DFT results

## Σ3 (111)[1-10] symmetric tilt grain boundary in fluorite CoSi2, loaded in tension along the interface normal at 0 K, lateral lattice parameters held fixed, 30-site bicrystal, 3.8 Å narrowest in-plane repeat, 15 Å between GBs
RPBE results
remark: not checked against measurements; a lower structure of the boundary may exist; the cell has a further fault beside this boundary
relative change in ideal tensile strength versus bulk loaded along the same direction in the primitive cell: -22.3 %

## Σ3 (110) twist grain boundary in bcc Mo, loaded in tension along the interface normal at 0 K, lateral lattice parameters held fixed, 39-site bicrystal, 2.7 Å narrowest in-plane repeat, 15 Å between GBs
PBEsol results
remark: not checked against measurements
relative change in ideal tensile strength versus bulk loaded along the same direction in the primitive cell: -10.0 %